Crystal; Case; Functional; Remark; d_min(La–S) for La with CN = 6 [Å]; Longest La–S bond distance at the 6-coordinate La site [Å]; d_min(Cu–S) for Cu with CN = 6 [Å]; Longest Cu–S bond distance at the 6-coordinate Cu site [Å]
monolayer CuLaP2S6 in the CuInP2S6 structure; coherent reversal path at constant lattice, transition-state structure; r2SCAN+rVV10; not checked against measurements; 2.87; 2.96; 2.34; 3.11